HISS gives tetragonal Fe5CoRh2 [I4/mmm, tetragonal] (-1.5% (001) biaxial strain) a near-Fermi-level density of states (DOS, window half-width ≈ 0.2 eV) of 0.161 states/eV per atom, a spin polarisation in the vicinity of the Fermi level of 2.02 % and a highest spin magnetic moment among all atomic sites of 3.389 Bohr magnetons.
PBEsol gives trigonal Ta2IrO6 [P-3m1, trigonal] a near-Fermi-level density of states (DOS, window half-width ≈ 0.2 eV) of 0.477 states/eV per atom, a Hill shear modulus of 87.72 GPa, a VRH-averaged elastic modulus E of 237.7 GPa, a c11 of 411.4 GPa, a c12 of 207.0 GPa and a c13 of 209.5 GPa.